1. CuPO2F2 (C2/m): the Bethe-Salpeter equation (on r2SCAN's bands) BSE binding energy of the lowest singlet exciton 1.840 eV, ΔEST 1281.0 meV
2. BSeBr (Cc, No. 9): the Bethe-Salpeter equation (on r2SCAN's bands) BSE binding energy of the lowest singlet exciton 0.747 eV, E(first bright exciton) − E(S1) 0.000 meV, total oscillator strength of the lowest bright exciton 2.75 per nm³, lowest bright exciton oscillator strength for optimally polarised light 8.2 per nm³, ΔEST 179.9 meV